Within PBEsol ΔSCF on r²SCAN geometries, the C-Ge pair (C$_\text{N}$–Ge$_\text{Al}$) in wurtzite aluminium nitride in P6$_{3}$mc (charge 0, atom: C with 1 Ge at 1.85 Å and 3 Al at 1.92 to 1.94 Å, part of the defect) (remark: such values missed their lab check) is found to have a C 1s binding energy minus that of carbon substituting for nitrogen in charge state -1 of 1.42 eV.
MoCp2Cl2 adsorbed on Mo(110) was studied in rev-vdW-DF2 (remark: this method missed its lab check on binding energies; some starts fell apart, so it may be short-lived), where its ΔG$_{ads}$ (harmonic approximation, 200 °C, 10 Pa) equals -2.09 eV, its ΔG$_{ads}$ (harmonic approximation, 300 °C, 10 Pa) equals -1.80 eV and its ΔG$_{ads}$ (harmonic approximation, 400 °C, 10 Pa) equals -1.52 eV.
Within HSE06 on r²SCAN+rVV10 geometries, a free-standing (010) film of 6 cation layers cut from polar orthorhombic (Pca21) Hf0.5Zr0.5O2 (polar axis c, Hf and Zr in alternate planes, with 2 H2O taken up on each face per 27 Å² cell) (remark: not checked against measurements; sensitive to the arrangement of H) is found to have an absolute difference in E$_{vac}$ between the top and bottom surfaces of 0.00 eV and an ionisation energy change ΔIE from the bare film (bulk band-edge reference, two-face average) of -0.67 eV.
Within r²SCAN on r²SCAN+rVV10 geometries, a Zr atom (bonded to 4 N, and to 2 O of the surface) of intact adsorbed Zr(NMe2)4 on hydroxylated m-HfO$_{2}$($\bar{1}$11) with terminal and bridging OH coverages of 2.3 and 2.3 nm⁻² (surface coverage 0.76 nm⁻²) (remark: at best metastable, as a reacted form is lower) is found to have a net Bader charge of the zirconium atom in the ground state of 2.46 e, an atoms-in-molecules (AIM) charge on Zr with the core vacancy present and its charge counted of 2.37 e and an increase in the adsorbate's Bader electron population with the core hole (an overestimate of the charge transfer) of 0.30.